Computed values

1. CuAl2 in I4/mcm, Al vacancy: PBEsol + transition-state theory with r2SCAN vibrations (remark: the same calculation in r2SCAN missed its lab check on diffusion in compounds) lg D of the migrating defect in the [001] direction (c axis), D in cm² s⁻¹, 300 °C -7.2
2. Al atom adsorbed on the Al termination of CsCl-type RhAl(210), ideal cut, lowest-energy termination: RPBE + transition-state theory with r2SCAN vibrations (remark: the same calculation in r2SCAN missed its lab check on pure metals' adatoms) log10 of the defect diffusion coefficient along [001] in cm²/s at 300 °C -4.8, lg(δD) for surface mass transport parallel to [001], δD in cm³/s, T = 100 °C, stoichiometric crystal -29.7, lg(δD) for surface mass transport parallel to [001], δD in cm³/s, T = 300 °C, stoichiometric crystal -22.9, lg(δD) for surface mass transport parallel to [001], δD in cm³/s, T = 400 °C, stoichiometric crystal -21.0